| formula | symmetry | functional | shear modulus G [GPa] | Young's modulus of elasticity [GPa] |
|---|---|---|---|---|
| ordered Sr0.2Ca0.8O | C2/m, no. 12 | r2SCAN | 75 | 184 |
| AgCuGa2Se4 | I-4 | r2SCAN | 24 | 64 |
| Co5Ni3 | Cmmm | r2SCAN | 73 | 197 |
| CsCu5S3 | Pmma | r2SCAN | 17 | 44 |
| Hf2Nb2C3 | C2/m, no. 12 | r2SCAN | 146 | 359 |
| CaSc2S4 | Pnma, no. 62 | r2SCAN | 41 | 104 |
| ZnBe2S3 | Fdd2, no. 43 | r2SCAN+rVV10 | 55 | 138 |
| CsTe4 | P21/c, no. 14 | r2SCAN | 7 | 17 |